Simulation summary

Compound	Space group	Case	Theory	Work function [eV]
SnV3 (110) surface	Cmcm, no. 63	outermost layer Sn, subsurface V	DFT-r2SCAN	4.76
ZnIr3Sc4 (01-12) surface	R-3m, no. 166	outermost layer 2 Sc, subsurface 2 Ir	DFT-r2SCAN	2.82